DFT results

amorphous InGaZnO_x (In/Ga/Zn molar ratio 2/1/1), Ga atom (bonded to 6 O at 1.90 to 2.27 Å), quenched structure 3, no defects by LAK on r2SCAN geometries (remark: such values missed their lab check; a learned potential made the glass) -> nuclear quadrupole coupling constant C_Q of ⁷¹Ga 10.1 MHz
amorphous-phase Ga2O3, Ga atom (bonded to 5 O; 2.94 Å from the defect) at interstitial H (charge -1; as H on metal; nearest metals Ga at 1.5 Å, Ga at 2.9 Å, Ga at 2.9 Å, Ga at 3.0 Å and Ga at 3.3 Å) by DFT-r2SCAN (remark: such values missed their lab check; a learned potential made the glass; usually not the lowest form at this charge; the sign means little, as η is near 1) -> nuclear quadrupole coupling constant C_Q of ⁷¹Ga -12.4 MHz, EFG asymmetry parameter η 0.99
a-InGaZnO4 (cooling rate 270 K/ps), Ga atom (bonded to 4 O; 3.38 Å from the defect) at an O vacancy (charge 0; the missing O was bonded to 1 In, 1 Ga and 2 Zn; nearest metals In at 1.6 Å, Zn at 1.8 Å, Ga at 2.3 Å, Zn at 2.8 Å and Ga at 3.4 Å) by LAK on r2SCAN geometries (remark: such values missed their lab check; a learned potential made the glass) -> nuclear quadrupole coupling constant C_Q of ⁷¹Ga 18.4 MHz
amorphous InGaZnO_x (In/Ga/Zn molar ratio 1/3/2), Ga atom (bonded to 4 O; 3.54 Å from the defect) at interstitial H (charge -1; as H on metal; nearest metals Zn at 1.6 Å, In at 2.1 Å, Ga at 2.4 Å, Ga at 3.1 Å and Ga at 3.2 Å) by DFT-r2SCAN (remark: such values missed their lab check; a learned potential made the glass; usually not the lowest form at this charge; includes a lasting rearrangement of the glass) -> nuclear quadrupole coupling constant C_Q of ⁷¹Ga -15.0 MHz, EFG asymmetry parameter η 0.58
amorphous InGaZnO_x (In/Ga/Zn molar ratio 1/2/1), Ga atom (bonded to 4 O at 1.82 to 1.86 Å), quenched structure 3, no defects by DFT-r2SCAN (remark: such values missed their lab check; a learned potential made the glass; the sign means little, as η is near 1) -> nuclear quadrupole coupling constant C_Q of ⁷¹Ga 9.8 MHz, EFG asymmetry parameter η 0.96
amorphous In-Ga-Zn oxide (In:Ga:Zn = 1:4:1), Ga atom (bonded to 4 O; 3.96 Å from the defect) at an O vacancy (charge 0; the missing O was bonded to 3 Ga; nearest metals Ga at 1.6 Å, Ga at 1.7 Å, Ga at 2.4 Å, Ga at 2.8 Å and Ga at 3.2 Å) by LAK on r2SCAN geometries (remark: such values missed their lab check; a learned potential made the glass) -> nuclear quadrupole coupling constant C_Q of ⁷¹Ga 23.0 MHz
amorphous InGaZnO_x (In/Ga/Zn molar ratio 2/3/1), Ga atom (bonded to 4 O at 1.83 to 1.86 Å) (the lower in coupling of 2 such), quenched structure 1, no defects by r2SCAN with semicore states (remark: such values missed their lab check; a learned potential made the glass) -> nuclear quadrupole coupling constant C_Q of ⁷¹Ga -17.8 MHz
amorphous InGaZnO_x (In/Ga/Zn molar ratio 1/3/6), Ga atom (bonded to 4 O; 2.26 Å from the defect) at interstitial H (charge -1; as a hydroxyl; nearest metals Ga at 2.3 Å, Zn at 2.4 Å, Zn at 2.5 Å, Zn at 2.6 Å and Zn at 2.6 Å) by LAK on r2SCAN geometries (remark: such values missed their lab check; a learned potential made the glass; metals trap two of the electrons, and in HSE06 such forms are almost never as stable as charge +1; includes a lasting rearrangement of the glass) -> nuclear quadrupole coupling constant C_Q of ⁷¹Ga -20.6 MHz
amorphous ternary oxide containing gallium and zinc in a mole ratio of 5 to 1, Ga atom (bonded to 5 O at 1.85 to 2.09 Å), quenched structure 2, no defects by LAK on r2SCAN geometries (remark: such values missed their lab check; a learned potential made the glass) -> nuclear quadrupole coupling constant C_Q of ⁷¹Ga -23.8 MHz
amorphous In-Ga oxide (In:Ga = 1:1), Ga atom (bonded to 5 O at 1.88 to 2.09 Å) (the lower in coupling of 2 such), defect-free, quenched sample 1 by r2SCAN with semicore states (remark: such values missed their lab check; a learned potential made the glass) -> nuclear quadrupole coupling constant C_Q of ⁷¹Ga -21.3 MHz